## Ni5V (Cmmm), neutral vanadium vacancy (Vac_V), 36-atom cell, Ni-rich
HSE06 results
remark: doubtful: it includes the strain energy of another functional's geometry
formation energy E_f: 2.95 eV